Computed values

triclinic C₄H₂₄Cl₂N₈NiO₈Se₄ (space group P1̄, triclinic); HSE06 (remark: doubtful: it includes the strain energy of another functional's geometry); energy of formation -0.22 eV/atom
HgZn5S5Se (space group P3m1); HSE06; energy of formation -0.79 eV/atom
tetragonal SrIn₂S₄ (space group I422, tetragonal); MS2 (remark: doubtful: it includes the strain energy of another functional's geometry); energy of formation -1.14 eV/atom
trigonal NbSnS₂Se₂ (space group P3̄m1, trigonal); r2SCAN+D3(BJ); energy of formation -0.76 eV/atom
triclinic CdHgGe₂P₃As (space group P1, triclinic); MS-B86bl (remark: doubtful: it includes the strain energy of another functional's geometry); energy of formation -0.03 eV/atom
trigonal Pb₄Zn₂Se₅Te (space group P3̄m1, trigonal); HSE06; energy of formation -0.51 eV/atom
monoclinic Pd₃AuZn (space group C2/c, monoclinic); PET-OMat-S (machine-learned potential); energy of formation -0.29 eV/atom
tetragonal Ti₃Ni₄ (space group I4/mmm, tetragonal); MACE-MPA-0 (machine-learned potential); energy of formation -0.35 eV/atom
tetragonal Fe₄Al₃Ge (space group P4/mmm, tetragonal); AM05 (remark: doubtful: it includes the strain energy of another functional's geometry); energy of formation -0.30 eV/atom
trigonal LiNa₂F₆ (space group P321, trigonal); PBEsol+D3(BJ) (remark: doubtful: it includes the strain energy of another functional's geometry); energy of formation -1.60 eV/atom
orthorhombic GaB₂As₃ (space group Imm2, orthorhombic); RPA@r2SCAN; energy of formation -0.13 eV/atom
monoclinic Sn₄H₈N₂S₂ (space group C2/c, monoclinic); rev-vdW-DF2; energy of formation 0.23 eV/atom
hexagonal NaPdSb (space group P6₃/mmc, hexagonal); RPA@r2SCAN; energy of formation -0.43 eV/atom
hexagonal Li₃PdGa₂Al₃ (space group P6̄2m, hexagonal); r2SCAN-L; energy of formation -0.40 eV/atom
triclinic C₁₆H₂₂Br₆F₂As₂Sn (space group P1̄, triclinic); HSE06+D3(BJ); energy of formation -0.28 eV/atom
monoclinic Sr₄N₄ClF (space group C2, monoclinic); PBEsol; energy of formation -1.44 eV/atom
tetragonal Ba₃HfGeO₇ (space group I4mm, tetragonal); PBEsol; energy of formation -2.85 eV/atom
rhombohedral In₃IrO₆ (space group R3̄, rhombohedral); r²SCAN; energy of formation -1.55 eV/atom
orthorhombic Sc₂Sb₂Se₃Te₃ (space group Imm2, orthorhombic); PBEsol; energy of formation -0.60 eV/atom
Lu4CGa2 (space group I4/mmm); r2SCAN+D3(BJ)-ATM; energy of formation -0.57 eV/atom
Cu3AgIn5 (space group I-4m2); r²SCAN; energy of formation -0.03 eV/atom
monoclinic Sc₂BiSbS₆ (space group Cm, monoclinic); HSE06+D3(BJ) (remark: doubtful: it includes the strain energy of another functional's geometry); energy of formation -1.32 eV/atom
orthorhombic In₃AlN₂As₂ (space group Pmm2, orthorhombic); LAK (remark: doubtful: it includes the strain energy of another functional's geometry); energy of formation -0.18 eV/atom
Na2MgH4 (space group I4/mmm); RPA@r2SCAN (remark: doubtful: it includes the strain energy of another functional's geometry); energy of formation -0.31 eV/atom
tetragonal AgIn (space group P4mm, tetragonal), initialized in the P4mm phase; SCAN (remark: doubtful: it includes the strain energy of another functional's geometry); energy of formation 0.02 eV/atom
tetragonal InPd₆Te (space group P4/mmm, tetragonal); r2SCAN+SOC; energy of formation -0.35 eV/atom
tetragonal Rb₂CuAuCl₂Br₄ (space group I4/mmm, tetragonal); r²SCAN; energy of formation -1.21 eV/atom
hexagonal Ge₃Si₂C₃ (space group P6̄m2, hexagonal); rev-vdW-DF2; energy of formation 1.18 eV/atom
Mo3SiC (space group Cmcm); rVV10 (remark: doubtful: it includes the strain energy of another functional's geometry); energy of formation -0.13 eV/atom
cubic Cd₂NF (space group Fd3̄m, cubic); PET-MAD-S 1.6 (machine-learned potential); energy of formation -0.63 eV/atom
CoNi4Cu2 (space group C2/m); LDA (remark: doubtful: it includes the strain energy of another functional's geometry); energy of formation 0.05 eV/atom
trigonal Ba₃CaGe₂O₉ (space group P3̄m1, trigonal); PBEsol; energy of formation -2.31 eV/atom